DFT results

When Ga substituting for Tl in TlPb (R-3m) (12.5% Ga) is calculated with optB88-vdW, the density of states within about 0.4 eV of the Fermi energy is 0.517 states/eV per atom.
We ran DFT-PBE on rock-salt TiN and found that its density of states within about 0.4 eV of the Fermi energy is 0.397 states/eV per atom.
We ran DFT-PBEsol on boron incorporated on the carbon sublattice (B_C) (next to 4 V and 2 W) in WVC2 (Pmm2) (with 12.5% boron) and found that its density of states within about 0.4 eV of the Fermi energy is 0.733 states/eV per atom.
When zinc incorporated on the cobalt sublattice (ZnCo) (site 3 of 3) in Fe6Co5Ni (Pmmm) (with 10% zinc) is calculated with DFT-PBE, the density of states within about 0.4 eV of the Fermi energy is 0.877 states/eV per atom, the DOS spin polarization near EF is -63.91 %, the total spin moment per cell is 49.93 Bohr magnetons and the highest spin magnetic moment among all atomic sites is 2.786 Bohr magnetons.
We ran DFT-r2SCAN on bismuth incorporated on the mercury sublattice (BiHg) in HgBa2CuO4 (P4/mmm) (substituted fraction x = 1/4) and found that its density of states within about 0.4 eV of the Fermi energy is 0.158 states/eV per atom.
We ran DFT-PBEsol on a neutral titanium-on-silicon antisite defect (TiSi) (10-fold site) in HfTiSi4 (F222) (36 atoms/cell) and found that its density of states within about 0.4 eV of the Fermi energy is 0.413 states/eV per atom.
When a neutral vacancy on the silicon sublattice (VSi) (next to 9 Si, 2 Ta and 3 Ti) in TiTaSi4 (F222) (36 atoms/cell) is calculated with DFT-PBE, the density of states within about 0.4 eV of the Fermi energy is 0.346 states/eV per atom.
When rock-salt ZrC (Fm-3m) is calculated with WC, the density of states within about 0.4 eV of the Fermi energy is 0.166 states/eV per atom.
We ran DFT (LDA) on V2S2SeTe (P3m1) and found that its density of states within about 0.4 eV of the Fermi energy is 0.684 states/eV per atom, its DOS spin polarization near EF is -18.62 % and its highest spin magnetic moment among all atomic sites is 0.831 Bohr magnetons.
We ran DFT-PBEsol on GeCSi6 (Pm) and found that its density of states within about 0.4 eV of the Fermi energy is 0.098 states/eV per atom.
When ZrPtSiGe (Pmm2) is calculated with DFT-r2SCAN, the density of states within about 0.4 eV of the Fermi energy is 0.452 states/eV per atom.
When a neutral vacancy on the chromium sublattice (VCr) in TiCrC2 (R-3m) (28 atoms/cell) is calculated with DFT (LDA), the density of states within about 0.4 eV of the Fermi energy is 0.520 states/eV per atom.
We ran DFT-r2SCAN on a neutral xenon interstitial (Xe_i) in LaRu4P12 (Im-3) (34 atoms/cell) and found that its density of states within about 0.4 eV of the Fermi energy is 0.125 states/eV per atom.
When Sn2InSbSe5 (Cm) is calculated with revPBE, the density of states within about 0.4 eV of the Fermi energy is 0.244 states/eV per atom.
We ran DFT-PBEsol on an iridium substitutional (IrPd) in face-centered cubic Pd (substituted fraction x = 1/27) (remark: doubtful: the average over energy may be far from the value at the Fermi level itself, and can even change the other way) and found that its density of states within about 0.4 eV of the Fermi energy is 1.572 states/eV per atom.
We ran DFT-PBEsol on indium incorporated on the gold sublattice (InAu) in B2 AuZn (Pm-3m) (with 25% indium) and found that its density of states within about 0.4 eV of the Fermi energy is 0.263 states/eV per atom.
When a neutral vacancy on the iron sublattice (VFe) in LiFeP (P4/nmm) (24 atoms/cell) is calculated with DFT (LDA), the density of states within about 0.4 eV of the Fermi energy is 0.449 states/eV per atom.
When PtNiGe (I-4m2) is calculated with revPBE, the density of states within about 0.4 eV of the Fermi energy is 0.380 states/eV per atom.
When a neutral I interstitial in FeI3 (P-31m) (24-atom cell) is calculated with rev-vdW-DF2, the density of states within about 0.4 eV of the Fermi energy is 0.936 states/eV per atom, the DOS spin polarization near EF is -21.87 %, the total spin moment per cell is 20.67 Bohr magnetons and the highest spin magnetic moment among all atomic sites is 3.264 Bohr magnetons.
When a neutral tellurium-on-platinum antisite defect (TePt) in SnPtTe4 (P2/m) (24 atoms/cell) is calculated with rev-vdW-DF2, the density of states within about 0.4 eV of the Fermi energy is 0.456 states/eV per atom.
When Sr2AsH (P4/mmm) is calculated with DFT-PBEsol, the density of states within about 0.4 eV of the Fermi energy is 0.068 states/eV per atom.
When Ta2Nb3N5 (P-6m2) is calculated with DFT-r2SCAN, the density of states within about 0.4 eV of the Fermi energy is 0.076 states/eV per atom.
We ran DFT-r2SCAN on a neutral vacancy on the titanium sublattice (VTi) in TiZnTe4 (P2/m) (24 atoms/cell) and found that its density of states within about 0.4 eV of the Fermi energy is 0.413 states/eV per atom.
We ran DFT-r2SCAN on a neutral vacancy on the oxygen sublattice (VO) in BaTa3O6 (Cm) (30 atoms/cell) and found that its density of states within about 0.4 eV of the Fermi energy is 0.345 states/eV per atom.
We ran DFT-PBEsol on HfZrN2 (P4/mmm) and found that its density of states within about 0.4 eV of the Fermi energy is 0.316 states/eV per atom, its VRH shear modulus G is 164.3 GPa, its Hill Young's modulus EH is 412.5 GPa, its enthalpy of mixing ΔH_mix from the Fm-3m end members ZrN and HfN is 2.889 meV per atom, its Poisson's ratio νH in the Hill approximation is 0.255 and its isotropic aggregate VP is 6.839 km s⁻¹.
We ran DFT (LDA) on cadmium incorporated on the antimony sublattice (CdSb) in GeSb2Te4 (R-3m) (substituted fraction x = 1/8) and found that its density of states within about 0.4 eV of the Fermi energy is 0.421 states/eV per atom.
We ran DFT-PBE on rock-salt LuBi and found that its density of states within about 0.4 eV of the Fermi energy is 0.164 states/eV per atom.
When a neutral vacancy on the nickel sublattice (VNi) in Fe3Co2Ni (P4/mmm) (24 atoms/cell) is calculated with DFT (LDA), the density of states within about 0.4 eV of the Fermi energy is 1.087 states/eV per atom, the DOS spin polarization near EF is -62.11 %, the total spin moment per cell is 47.62 Bohr magnetons and the highest spin magnetic moment among all atomic sites is 2.640 Bohr magnetons.
We ran DFT-PBEsol on niobium incorporated on the tungsten sublattice (NbW) in HfWO4 (P-1) (with 25% niobium) and found that its density of states within about 0.4 eV of the Fermi energy is 0.465 states/eV per atom.
We ran DFT-r2SCAN on a neutral Al vacancy (site 1 of 3) in TiAl2 (Cmmm) (36-atom cell) and found that its density of states within about 0.4 eV of the Fermi energy is 0.509 states/eV per atom.
When HfAgGa2 (P4/mmm) is calculated with DFT-PBE, the density of states within about 0.4 eV of the Fermi energy is 0.356 states/eV per atom.
When PtCo2Ni (P3m1) is calculated with DFT (LDA), the density of states within about 0.4 eV of the Fermi energy is 1.061 states/eV per atom, the DOS spin polarization near EF is -48.89 % and the highest spin magnetic moment among all atomic sites is 1.726 Bohr magnetons.